Simulation summary

nitrided SiO2 film on the polar 4H-SiC surfaces, O atom (bonded to 2 Si at 1.66 Å with an angle of 118°; 2.6 Å from the defect's centre; 0.9 Å into the amorphous SiO2 from the interface at the Si face (0001) of 4H-SiC) at an O vacancy (charge 0; 0.9 Å into the amorphous SiO2 from the interface at the Si face (0001) of 4H-SiC) in a stack by r²SCAN ΔSCF on HSE06 geometries (remark: atoms' shifts narrowly missed their lab check; one small model of the interface) -> oxygen 1s binding energy minus its average over the interior of the amorphous SiO2 lacking the defect -0.91 eV
dehydrated a-SiO2 (strained, exposed Si sites, 1.4 free OH nm⁻²), O atom (bonded to C and Si, and to Si of the surface) of intact adsorbed SiMe3(OEt), surface coverage 0.69 nm⁻² by HSE06 ΔSCF on r²SCAN+rVV10 geometries (remark: not checked against measurements; one small patch, and a learned potential made the glass; the surface is metastable, as it has a lower form) -> core-level O 1s binding-energy shift (relative to O bonded to C and Si in gaseous SiMe3(OEt)) 2.29 eV
ordered Hf0.5Zr0.5O2 (Pc, monoclinic), oxygen–silicon defect pair (O_i–Si_Hf), polar orthorhombic phase, Hf and Zr in alternate (001) planes, charge -2, on the O site with 2 Hf at 2.04 to 2.13 Å and 1 Zr at 2.17 Å and the O site with 2 Zr at 2.03 to 2.16 Å and 1 Hf at 2.13 Å, atom: O with 1 Si at 1.66 Å, 1 Hf at 2.18 Å and 1 Zr at 2.24 Å, part of the defect by PBEsol ΔSCF on r²SCAN geometries (remark: such values missed their lab check) -> O 1s core-level binding energy shift relative to the average over O sites in the perfect crystal -0.15 eV
low-density a-InGaZnO4 model with ρ = 5.53 g·cm⁻³, O atom (neighbours Ga at 1.84 Å (which has 4 O), Zn at 1.89 Å (4 O), Zn at 1.95 Å (4 O)), pristine, quenched model 8 by HSE06 ΔSCF on r²SCAN geometries (remark: not checked against measurements; a learned potential made the glass) -> ΔBE(O 1s) relative to the O mean in the defect-free film 0.00 eV
SiO2 on Si(001) under 1.5% biaxial tension, O atom (bonded to 2 Si at 1.63 to 1.65 Å with an angle of 132°; 3.1 Å from the defect's centre; 1.4 Å into the amorphous SiO2 from the interface) at a Si dangling bond (backed by three Si, a centre of the Pb family) (charge 0; spin moment 1 μB; 0.9 Å into the Si from the interface) in a stack by r²SCAN ΔSCF on HSE06 geometries (remark: atoms' shifts narrowly missed their lab check; one small model of the interface; the mean of any spin-split line) -> oxygen 1s binding energy minus its average over the interior of the amorphous SiO2 lacking the defect -0.90 eV
rhombohedral lanthanum aluminum oxide (R-3c, rhombohedral), oxygen–aluminum divacancy (Vac_O–Vac_Al), charge -1, atom: O with 1 Al at 1.83 Å and 4 La at 2.39 to 2.76 Å, 2.0 Å from the defect by PBEsol ΔSCF on r²SCAN geometries (remark: such values missed their lab check) -> O 1s core-level shift relative to the perfect crystal -0.96 eV
amorphous HfO2 on amorphous InGaZnO4, O atom (bonded to 1 Ga at 1.84 Å and 2 In at 2.12 to 2.17 Å; 5.5 Å from the defect's centre; 3.4 Å into the amorphous InGaZnO4 from the interface) at an O vacancy (charge 0; 6.5 Å into the amorphous InGaZnO4 from the interface) in a stack by HSE06 ΔSCF (remark: atoms' shifts narrowly missed their lab check; one small model of the interface) -> oxygen 1s binding energy minus its average over the interior of the amorphous InGaZnO4 lacking the defect -0.03 eV
1L MoS2 covered by amorphous HfO2, O atom (bonded to 4 Hf at 2.06 to 2.44 Å; 4.2 Å from the defect's centre; 4.0 Å into the amorphous HfO2 from the interface) at an O vacancy (charge +2; 6.1 Å into the amorphous HfO2 from the interface) in a stack by HSE06 ΔSCF on HSE06+D3(BJ) geometries (remark: atoms' shifts narrowly missed their lab check; one small model of the interface; includes a wider rearrangement of the stack) -> O 1s core-level shift relative to the same atom in the defect-free structure 0.89 eV
bixbyite In2O3 (Ia-3), Ga on In's site next to interstitial F, charge -1, on the In site with 6 O at 2.18 Å, atom: O with 1 Ga at 1.92 Å, 3 In at 2.18 to 2.37 Å and 1 F at 2.47 Å, 1.9 Å from the defect by r²SCAN ΔSCF (remark: such values missed their lab check) -> O 1s core-level shift relative to the perfect crystal -0.77 eV, O 1s initial-state CLS vs. defect-free bulk -0.87 eV, screening contribution to the O 1s binding-energy shift with respect to the pristine crystal 0.10 eV
monoclinic hafnium dioxide, hydrogen–aluminum defect pair (H_i–Al_Hf), charge -2, atom: O with 1 Al at 1.94 Å and 2 Hf at 2.01 to 2.06 Å, 1.9 Å from the defect by PBEsol ΔSCF on r²SCAN geometries (remark: such values missed their lab check) -> ΔE_B(O 1s) relative to the same site in the perfect lattice -0.63 eV, O 1s core-level binding energy shift relative to the average over O sites in the perfect crystal -0.87 eV
amorphous indium gallium zinc oxide with an atomic ratio of In:Ga:Zn = 1:3:2, O atom (neighbours Ga at 1.86 Å (which has 4 O), Ga at 1.88 Å (4 O), Ga at 2.20 Å (4 O); 2.91 Å from the defect) at an O vacancy holding one H (charge +1; as H on metal; the missing O was bonded to 1 In, 1 Ga and 1 Zn; nearest metals Zn at 1.7 Å, Ga at 2.0 Å, In at 2.6 Å, Ga at 3.1 Å and Ga at 3.2 Å) by LAK ΔSCF on r²SCAN geometries (remark: not checked against measurements; a learned potential made the glass; without the cell's charged background, about 0.2 eV higher per unit of positive charge) -> ΔBE(O 1s) relative to the O mean in the defect-free film 0.19 eV
amorphous indium gallium zinc oxide with an atomic ratio of In:Ga:Zn = 1:1:4, O atom (neighbours Zn at 1.92 Å (which has 4 O), Zn at 1.95 Å (4 O), In at 2.15 Å (6 O); 2.3 Å from the defect) at an O vacancy (charge +2; the missing O was bonded to 2 In, 1 Ga and 1 Zn; nearest metals In at 1.9 Å, Zn at 2.0 Å, Ga at 2.4 Å, In at 2.6 Å and Zn at 3.2 Å) by r²SCAN ΔSCF (remark: not checked against measurements; a learned potential made the glass; without the cell's charged background, about 0.2 eV higher per unit of positive charge) -> ΔBE(O 1s) relative to the O mean in the defect-free film -0.06 eV
bare Rh(111) surface, O atom (bonded to C) of intact adsorbed COS, surface coverage 1.01 nm⁻² by r²SCAN ΔSCF on r²SCAN+rVV10 geometries (remark: not checked against measurements; at best metastable, as a reacted form is lower) -> ΔBE(O 1s) vs. O bonded to C in COS(g) (adsorbate-free surface work function Φ added) -2.66 eV, initial-state O 1s chemical shift referenced to C-bonded O in the free COS molecule, after adding the surface's pre-adsorption work function 0.98 eV, final-state contribution to the O 1s core-level shift relative to O bonded to C in gas-phase COS, with the work function of the adsorbate-free surface added -3.64 eV
amorphous indium gallium zinc oxide with an atomic ratio of In:Ga:Zn = 4:1:1, O atom (of a hydroxyl; neighbours In at 2.13 Å (which has 5 O), In at 2.25 Å (6 O), In at 2.53 Å (6 O); H at 0.978 Å; 0.98 Å from the defect) at interstitial H (charge +1; as a hydroxyl; nearest metals In at 2.4 Å, In at 2.6 Å, In at 2.7 Å, Zn at 2.7 Å and In at 3.1 Å) by r²SCAN ΔSCF (remark: a learned potential made the glass; without the cell's charged background, about 0.2 eV higher per unit of positive charge) -> ΔBE(O 1s) relative to the O mean in the defect-free film 1.65 eV
amorphous indium gallium zinc oxide with an atomic ratio of In:Ga:Zn = 5:1:6, O atom (neighbours Zn at 2.05 Å (which has 4 O), In at 2.08 Å (5 O), In at 2.17 Å (6 O), In at 2.18 Å (6 O)), pristine, quenched model 1 by HSE06 ΔSCF on r²SCAN geometries (remark: not checked against measurements; a learned potential made the glass) -> ΔBE(O 1s) relative to the O mean in the defect-free film 0.02 eV
rock-salt magnesia, hydrogen–nitrogen defect pair (H_i–N_O), charge 0, atom: O with 6 Mg at 2.02 to 2.12 Å, 3.7 Å from the defect by r²SCAN ΔSCF (remark: such values missed their lab check) -> O 1s core-level shift relative to the perfect crystal 0.10 eV, O 1s initial-state CLS vs. defect-free bulk 0.08 eV, screening contribution to the O 1s binding-energy shift with respect to the pristine crystal 0.02 eV